formula; symmetry; theory; CBM effective mass [m₀]
Zn2SnGeO6; C2/m, No. 12; LDA; 0.22
Y4CaCdSe8; F-43m, No. 216; LDA; 0.28